DFT results

At the r2SCAN+rVV10 level, a neutral Y atom on Al's site in clean AlN(11-20) slab (1.07 nm² cell) shows a mean length of the Y atom's bonds to the host (in the top atomic layer) of 2.37 Å, a mean length of the Y atom's bonds to the host (in the second atomic layer) of 2.34 Å, a mean length of the Y atom's bonds to the host (in the third atomic layer) of 2.32 Å, a mean length of the Y atom's bonds to the host (in the fourth atomic layer) of 2.32 Å and a mean length of the Y atom's bonds to the host (in the fifth atomic layer) of 2.32 Å.